AlBNAs [R3m, #160] by GGA-PBEsol (remark: without LO-TO splitting) -> highest Γ-point phonon frequency 868 cm-1